Calculations on Ga at the Σ13 (320)[001] symmetric tilt grain boundary in fcc Cu (substituting on the most compressed Cu site, one solute atom per 0.69 nm²) with DFT (r2SCAN) (remark: this method missed its lab check) yield a segregation energy relative to a substitutional site in bulk Cu (negative = favorable segregation) of -0.08 eV.